Formula	Case	Theory	Remark	⟨d(O–Si)⟩ for bonds to the surface [angstrom]	Mean Bader charge of the largest adsorbed fragment of a molecule [e]	Change in the surface-normal dipole moment per cell compared with the uninhibited surface, positive if its positive end is on the vacuum side [e Å]
amorphous SiO<sub>2</sub> with 4.1 OH per 100 Å² of surface	full inhibitor layer of octylphosphonic acid (bound by OctPO3H2 + OH* → PC8H18O3* + H2O), 1.45 nm² cell, 4.1 molecules per nm²	r2SCAN+rVV10	one patch of a glass that a learned potential made; the slab has a lower form	1.67	-0.85	0.68